{"formula": "clean Si(111)-(2×2) with adatoms", "case": "reaction GeH3SiH3(g) → GeH2SiH3* + H* (dissociative adsorption; GeH2SiH3 goes to the Si adatom and H to the Si rest atom) at an adatom and the nearest rest atom (bare Si and bare Si), 1.54 nm² supercell", "xc": "transition-state theory on rev-vdW-DF2//r²SCAN+rVV10", "remark": "r2SCAN+rVV10 missed its lab check on barriers", "log10 of the rate of crossing the barrier in s⁻¹ (from the gas at 1 Torr, per free site, 400 °C)": 3.0, "log10 of the rate of crossing the barrier in s⁻¹ (from the gas at 1 Torr, per free site, 600 °C)": 2.9, "log10 of the rate of crossing the barrier in s⁻¹ (from the gas at 1 Torr, per free site, 800 °C)": 2.9, "log10 of the rate of crossing the barrier in s⁻¹ (from the gas at 1 Torr, per free site, 1000 °C)": 2.9, "log10 of the rate constant of crossing the barrier in s⁻¹ (from the adsorbed state, 400 °C)": 10.7, "log10 of the rate constant of crossing the barrier in s⁻¹ (from the adsorbed state, 600 °C)": 11.0}
{"formula": "low quartz SiO2(0001) with 9.7 F per square nanometre", "case": "etch step (*O)SiF3 + F(g) → *O• + SiF4(g) (F• breaking the last Si-O back bond, from the Si side; once the site has reacted with 1 HF), 1.44 nm² supercell", "xc": "transition-state theory on HSE06-D3(BJ)//r²SCAN+rVV10 with a ωB97M-V cluster correction", "remark": "r2SCAN+rVV10 missed its lab check on barriers; semilocal DFT tends to lower or remove radicals' barriers", "log10 of the rate of crossing the barrier in s⁻¹ (from the gas at 1 Torr, per free site, 25 °C)": -4.4, "log10 of the rate of crossing the barrier in s⁻¹ (from the gas at 1 Torr, per free site, 250 °C)": -0.8, "log10 of the rate of crossing the barrier in s⁻¹ (from the gas at 1 Torr, per free site, 600 °C)": 1.2}